crystal; space group; system; functional; result
Sr2CN2F2; P-3m1, trigonal; -; DFT (r2SCAN); εs 6.7
CdAg2GeTe4; I-4, tetragonal; conduction-band electrons; HSE06 with spin–orbit coupling; "peak τ-scaled power factor σS²/τ at 300 K 4.3 ×10¹⁰ W/(m K² s); peak τ-scaled power factor σS²/τ at 600 K 13 ×10¹⁰ W/(m K² s); peak τ-scaled power factor σS²/τ at 900 K 23 ×10¹⁰ W/(m K² s)"